RPA, on RPBE's structures run on Ag2Zn2Al (space group C2/c), (2 0 -1) face finished: CO adsorption energy (RPA) = 0.06 eV
RPA, on RPBE's structures run on AgZnAl (space group P3m1), (01-11) surface finished: CO adsorption energy (RPA) = 0.06 eV
RPA, on RPBE's structures run on PtGe2 (space group Pnnm), (101) surface, sites: 1 finished: CO adsorption energy (RPA) = -0.60 eV
RPA, on RPBE's structures run on Sc5ZrN6 (space group C2/m), (1 1 1) face finished: CO adsorption energy (RPA) = -1.11 eV